DFT results

At the DFT (PBE) level, MoHf3N4 (R-3m) (at 1.5 GPa) shows an average DOS within approximately ±0.2 eV of the Fermi level of 0.404 states/eV per atom.